With DFT (r2SCAN), we obtain for Si a K$_0$ of 97 GPa. Experiment gives it a bulk modulus of 99 GPa (diamond).